Computed values

1. Zr$_{6}$O$_{11}$ (Pmm2), (100) surface plane, terminated by Zr$_{3}$O$_{5}$ over Zr$_{3}$O$_{6}$, from the bulk band edges: DFT-HSE06 electron affinity χ 2.34 eV
2. M'-LuTaO4 (P2/c), (010) surface, ending in 2 O over Lu, from the bulk band edges: DFT-HSE06 ionization potential 8.86 eV